r2SCAN run on YInS3 (space group Pnma, #62) finished: crystal density = 4.73 g/cm^3, energy above the convex hull of competing phases = 84 meV per atom, cohesive energy = 4.58 eV/atom